With DFT (PBEsol), we obtain for In2GaN3 (I-4m2) a shear modulus (Hill average) of 64.95 GPa, a Young's modulus (Hill average) of 170.2 GPa, an elastic constant C11 of 257.2 GPa, an elastic constant C12 of 62.54 GPa, an elastic constant C13 of 125.0 GPa and an elastic constant C33 of 202.8 GPa.
Calculations on trigonal Se (P3₁21) with PBE+D3 yield a shear modulus (Hill average) of 16.07 GPa, a Young's modulus (Hill average) of 38.92 GPa, an elastic constant C11 of 29.86 GPa, an elastic constant C12 of 8.02 GPa and an elastic constant C13 of 18.92 GPa. In experiments on it, the shear modulus is 9.2 GPa (hexagonal, 300 K, Voigt-Reuss-Hill average of measured single-crystal constants), the Young's modulus is 24 GPa, the C11 is 18.7 GPa (hexagonal, single crystal, 300 K), the C12 is 7.1 GPa (hexagonal, single crystal, 300 K) and the C13 is 25.2 GPa (trigonal, single crystal, 298 K).